Computed values

MgBe7C4 (P-43m) by HSE06 → density 2.508 g/cm³, mean distance to the nearest neighbour 1.910 Å, lattice constant a 4.476 Å, mean distance from Mg to its 4 nearest neighbours 2.025 Å, mean distance from Be to its 4 nearest neighbours 1.927 Å
Ba4SrCaN2Bi2 (Cmmm) by r2SCAN → density 5.904 g/cm³, mean distance to the nearest neighbour 2.866 Å, mean distance from Sr to its 2 nearest neighbours 2.698 Å, mean distance from Ca to its 2 nearest neighbours 2.438 Å
ZnCdSi2As4 (I-4) by HSE06 → density 4.868 g/cm³, mean distance to the nearest neighbour 2.409 Å, lattice constant a 5.763 Å, lattice constant c 10.96 Å, mean distance from Zn to its 4 nearest neighbours 2.495 Å, mean distance from Cd to its 4 nearest neighbours 2.617 Å
Sr4Rh2Au2CN (I4/mmm) by r2SCAN → density 7.244 g/cm³, mean distance to the nearest neighbour 2.480 Å, lattice constant a 7.644 Å, lattice constant c 7.660 Å, mean distance from N to its 2 nearest neighbours 1.976 Å, mean distance from C to its 2 nearest neighbours 1.854 Å
Nb8Mo6IrRu (Fmmm) by r2SCAN → density 10.14 g/cm³, mean distance to the nearest neighbour 2.759 Å, lattice constant a 6.404 Å, lattice constant b 9.101 Å, lattice constant c 18.12 Å, mean distance from Ru to its 8 nearest neighbours 2.778 Å
NiPtS2 (I4_122) by r2SCAN → density 7.677 g/cm³, mean distance to the nearest neighbour 2.240 Å, lattice constant a 4.795 Å, lattice constant c 11.96 Å, mean distance from Pt to its 4 nearest neighbours 2.305 Å, mean distance from Ni to its 4 nearest neighbours 2.218 Å
Sc2ZrNiCu2Al2Ga (Amm2) by r2SCAN → density 5.615 g/cm³, mean distance to the nearest neighbour 2.586 Å, lattice constant a 3.531 Å, lattice constant b 11.93 Å, lattice constant c 6.888 Å, mean distance from Al to its 12 nearest neighbours 2.844 Å
Cu4Al3GaSe2Te6 (P1) by r2SCAN → density 5.308 g/cm³, mean distance to the nearest neighbour 2.493 Å, lattice constant a 7.235 Å, lattice constant b 7.244 Å, lattice constant c 8.382 Å, mean distance from Ga to its 4 nearest neighbours 2.621 Å
Sr2MoWO8 (I-4m2) by HSE06 → density 4.740 g/cm³, mean distance to the nearest neighbour 1.897 Å, lattice constant a 7.709 Å, lattice constant c 6.874 Å, mean distance from W to its 4 nearest neighbours 1.778 Å, mean distance from Mo to its 4 nearest neighbours 1.758 Å
Mn3Cr3Fe5Si5 (R3m) by PBEsol (remark: doubtful) → density 7.122 g/cm³, mean distance to the nearest neighbour 2.369 Å, lattice constant a 7.879 Å, lattice constant c 9.634 Å, mean distance from Fe to its 14 nearest neighbours 2.569 Å, mean distance from Cr to its 14 nearest neighbours 2.576 Å
CuAg3Cd2Sn2Se8 (C2) by PBEsol → density 5.825 g/cm³, mean distance to the nearest neighbour 2.526 Å, lattice constant a 8.434 Å, lattice constant b 11.87 Å, lattice constant c 8.435 Å, β of the conventional cell 90.01 °
Cd2ZnNAs (P2_1/m) by r2SCAN → density 6.995 g/cm³, mean distance to the nearest neighbour 2.211 Å, lattice constant a 6.752 Å, lattice constant b 3.668 Å, lattice constant c 7.558 Å, β of the conventional cell 105.9 °
Zr4TiSn3O16 (Pmm2) by HSE06 → density 5.814 g/cm³, mean distance to the nearest neighbour 2.049 Å, lattice constant a 3.191 Å, lattice constant b 6.781 Å, lattice constant c 13.53 Å, mean distance from Ti to its 6 nearest neighbours 2.006 Å
In4Nb2VPO16 (Imm2) by HSE06 → density 4.898 g/cm³, mean distance to the nearest neighbour 1.781 Å, lattice constant a 5.788 Å, lattice constant b 13.46 Å, lattice constant c 8.556 Å, mean distance from V to its 4 nearest neighbours 1.711 Å
ZnHgIn8Sb8Se2 (Cm) by PBEsol → density 5.824 g/cm³, mean distance to the nearest neighbour 2.732 Å, lattice constant a 36.81 Å, lattice constant b 4.590 Å, lattice constant c 7.842 Å, β of the conventional cell 94.45 °
SnGeSi4N8 (Pm) by r2SCAN → density 4.252 g/cm³, mean distance to the nearest neighbour 1.757 Å, lattice constant a 7.760 Å, lattice constant b 3.013 Å, lattice constant c 7.905 Å, β of the conventional cell 118.6 °
Hf6P3SeS5 (Cm) by r2SCAN+D3(BJ) → density 7.582 g/cm³, mean distance to the nearest neighbour 2.550 Å, lattice constant a 6.297 Å, lattice constant b 10.91 Å, lattice constant c 9.191 Å, β of the conventional cell 103.2 °
YLuNi2In4 (Amm2) by r2SCAN → density 8.631 g/cm³, mean distance to the nearest neighbour 2.708 Å, lattice constant a 7.310 Å, lattice constant b 4.276 Å, lattice constant c 10.35 Å, mean distance from Y to its 13 nearest neighbours 3.235 Å
Pb4STe2Se (I4/mmm) by HSE06 → density 7.894 g/cm³, mean distance to the nearest neighbour 3.048 Å, lattice constant a 6.333 Å, lattice constant c 25.07 Å, mean distance from Te to its 6 nearest neighbours 3.195 Å, mean distance from Se to its 6 nearest neighbours 3.135 Å
strontium hafnium oxide (Ima2) by HSE06 → density 7.002 g/cm³, mean distance to the nearest neighbour 2.162 Å, lattice constant a 5.732 Å, lattice constant b 9.480 Å, lattice constant c 5.484 Å, mean distance from Sr to its 6 nearest neighbours 2.479 Å [expt.: SrHfO3 (perovskite): density 7.74 g/cm³ (from unit-cell volume)]
InAl4AsSb2P2 (Imm2) by HSE06 → density 3.964 g/cm³, mean distance to the nearest neighbour 2.462 Å, lattice constant a 4.143 Å, lattice constant b 20.78 Å, lattice constant c 5.869 Å, mean distance from Sb to its 4 nearest neighbours 2.641 Å
BiSb5Se9 (Cm) by HSE06+D3 → density 6.152 g/cm³, mean distance to the nearest neighbour 2.806 Å, lattice constant a 6.985 Å, lattice constant b 12.09 Å, lattice constant c 10.05 Å, β of the conventional cell 103.4 °
SrAsP2 (Cm) by r2SCAN → density 3.981 g/cm³, mean distance to the nearest neighbour 2.452 Å, lattice constant a 9.344 Å, lattice constant b 7.485 Å, lattice constant c 5.824 Å, β of the conventional cell 113.1 °
Ti8FeCoRh2 (I4/mmm) by r2SCAN → density 6.634 g/cm³, mean distance to the nearest neighbour 2.625 Å, lattice constant a 4.261 Å, lattice constant c 19.40 Å, mean distance from Co to its 8 nearest neighbours 2.586 Å, mean distance from Fe to its 8 nearest neighbours 2.586 Å
Au3Sb (Pmmn) by PBEsol → density 15.34 g/cm³, mean distance to the nearest neighbour 2.864 Å, mean distance from Sb to its 12 nearest neighbours 3.079 Å
Rb2MoWBr12 (R-3m) by r2SCAN → density 4.360 g/cm³, mean distance to the nearest neighbour 2.638 Å, lattice constant a 10.14 Å, lattice constant c 18.10 Å, mean distance from W to its 6 nearest neighbours 2.482 Å, mean distance from Mo to its 6 nearest neighbours 2.515 Å
CdHgSnSiP4 (Ama2) by r2SCAN → density 5.181 g/cm³, mean distance to the nearest neighbour 2.346 Å, lattice constant a 8.221 Å, lattice constant b 8.191 Å, lattice constant c 11.11 Å, mean distance from Hg to its 4 nearest neighbours 2.519 Å
Ni6CuAgSnPb11 (Pm) by r2SCAN → density 11.06 g/cm³, mean distance to the nearest neighbour 2.694 Å, lattice constant a 7.725 Å, lattice constant b 4.396 Å, lattice constant c 13.15 Å, β of the conventional cell 100.9 °
La4Zn4SiGe3 (C2) by PBEsol → density 6.654 g/cm³, mean distance to the nearest neighbour 2.693 Å, lattice constant a 6.026 Å, lattice constant b 14.61 Å, lattice constant c 6.026 Å, β of the conventional cell 90.21 °
Pb4Sn4Se5STe2 (Fmm2) by r2SCAN → density 6.974 g/cm³, mean distance to the nearest neighbour 2.965 Å, lattice constant a 8.692 Å, lattice constant b 12.35 Å, lattice constant c 17.62 Å, mean distance from S to its 6 nearest neighbours 2.993 Å
Ti3CuAg2S8 (R-3m) by PBEsol → density 4.321 g/cm³, mean distance to the nearest neighbour 2.409 Å, lattice constant a 7.077 Å, lattice constant c 18.06 Å, mean distance from Cu to its 4 nearest neighbours 2.426 Å, mean distance from Ag to its 4 nearest neighbours 2.410 Å
Mg2PbCu2In2 (C2/m) by PBEsol → density 7.215 g/cm³, mean distance to the nearest neighbour 2.826 Å, lattice constant a 6.357 Å, lattice constant b 6.191 Å, lattice constant c 14.41 Å, β of the conventional cell 96.15 °